First-principles data

| compound | symmetry | system | functional | volume per atom [A^3/atom] |
|---|---|---|---|---|
| MoNiO3 | R-3 | (0001) in-plane biaxial strain of -2% | r2SCAN+rVV10 | 10 |